DFT results

ωB97M-V//ωB97X-D3(BJ) gives the gas-phase dissociative electron attachment e⁻ + RhCp(C2H4)(CO) → RhCp(C2H4)⁻ + CO (remark: not checked against measurements; far from the other functionals) a thermochemical threshold at 0 K of 0.88 eV.
r²SCAN gives a Zn atom (bonded to 4 O; 3.81 Å from the defect) at an O vacancy holding one H (charge +1; as H on metal; the missing O was bonded to 1 In and 2 Ga; nearest metals Ga at 1.5 Å, Ga at 2.0 Å, In at 2.5 Å, In at 3.2 Å and Ga at 3.6 Å) in melt-quenched amorphous InGaZnO4 (quench rate 3 K/ps) (remark: such values missed their lab check; a learned potential made the glass; includes a lasting rearrangement of the glass; the sign means little, as η is near 1) a C_Q (e²qQ/h) of ⁶⁷Zn of 22.2 MHz and an EFG asymmetry parameter η of 0.92.
transition-state theory on optB88-vdW//r2SCAN+rVV10 gives tricarbonyl(trimethylenemethane)ruthenium adsorbed on a full inhibitor layer of acetic acid (bound by AcOH + OH* → C2H3O2* + H2O; 4.1 per nm²), less one molecule per cell, on amorphous MoO3 with 4.1 OH per nm² (a model of molybdenum's native oxide) (1.46 nm² cell) (remark: not checked against measurements; a structure isn't fully relaxed; one patch of a glass that a learned potential made; the reference layer relaxed to a lower form; with estimated vibrations) a 150 °C rate constant for desorption as the intact molecule, as log10(k/s⁻¹) of 10.4, a 250 °C rate constant for desorption as the intact molecule, as log10(k/s⁻¹) of 11.8 and a 350 °C rate constant for desorption as the intact molecule, as log10(k/s⁻¹) of 12.7.
transition-state theory on optB88-vdW//r2SCAN+rVV10 predicts that tricarbonyl(1,3-cyclohexadiene)ruthenium adsorbed on a full inhibitor layer of butanal (bound by butanal → C4H7O* + ½ H2; 3.8 per nm²), less one molecule per cell, on bare Ru(0001) (1.57 nm² cell) (remark: not checked against measurements; it binds more strongly between the inhibitors; the inhibitors move aside, over an unknown barrier; with estimated vibrations) has a 150 °C rate constant for desorption as the intact molecule, as log10(k/s⁻¹) of 10.1 and a 250 °C rate constant for desorption as the intact molecule, as log10(k/s⁻¹) of 12.2.
LAK on r2SCAN geometries predicts that a Ga atom (bonded to 4 O; 3.01 Å from the defect) at interstitial H (charge +1; as a hydroxyl; nearest metals Ga at 2.4 Å, Zn at 2.6 Å, In at 2.7 Å, Ga at 2.8 Å and In at 2.9 Å) in amorphous In-Ga-Zn oxide (In:Ga:Zn = 2:2:1) (remark: such values missed their lab check; a learned potential made the glass) has a NQCC C_Q for Ga-71 of 24.8 MHz.
r2SCAN+rVV10 predicts that the reaction SiH3* + H* → SiH2* + H2(g) (elimination from an adsorbed fragment; the group's H leaves with the other site's H) at the two atoms of one dimer (Ge-SiH3 and Ge-H) on otherwise H-covered Ge(001)-2×1 (2.56 nm² cell) (remark: a structure isn't fully relaxed; the path's product lies well above the lowest) has a difference in zero-point energy between the separated products and the reactant state (products minus reactant) of -0.19 eV.
RPBE//r2SCAN+rVV10 gives the etch step (*NH)(*O)SiF2 + HF(g) + H2O(g) → (*O)SiF3···*NH2 + H2O(g) (HF adding across the Si-N back bond, with H2O as the proton's relay; once the site has reacted with 1 HF) on amorphous Si2N2O surface bearing 1.7 NH2 groups, 3.4 OH groups and 3.4 NH groups per square nanometer (on the Si atom with Si–F (1.58, 1.60 Å), Si–O (1.62 Å) and Si–N (1.68 Å) bonds in the starting structure, 1.18 nm² per cell) (remark: not checked against measurements; its edge-sharing tetrahedra may be unusually reactive; one patch of a glass that a learned potential made; one site of one small amorphous model; other bonds change too; the surface is metastable, as it has a lower form) a ΔE_rxn with reactants and products at infinite separation of -0.22 eV, an adsorbed product complex energy with respect to the isolated reactants of -0.47 eV and a desorption energy E_des of the volatile product of 0.25 eV.
r2SCAN on r2SCAN+rVV10 geometries gives a Cr atom (bonded to 6 C, and to 2 Al of the surface) of intact adsorbed Cr(CO)6 on bare (110) face of RuAl (coverage 1.00 × 10¹⁴ cm⁻²) (remark: at best metastable, as a reacted form is lower) a ground-state Bader charge of Cr of 1.05 e, a Bader charge on Cr in the core-hole state, including the charge of the hole of 0.79 e and a number of electrons gained by the adsorbate on core-hole formation from Bader analysis, which overestimates the charge transfer of 0.96.